Q: What does LAK on r2SCAN geometries give for an O atom (bonded to 2 In and 1 Ga; 2.65 Å from the defect) at an O vacancy (charge +2; the missing O was bonded to 3 Ga; nearest metals Ga at 2.0 Å, Ga at 2.2 Å, Ga at 2.3 Å, Ga at 3.2 Å and Ga at 3.9 Å) in amorphous In-Ga-O with In:Ga = 1:5 (remark: such values missed their lab check; a learned potential made the glass)?
A: The ¹⁷O QCC (C_Q) is 5.12 MHz.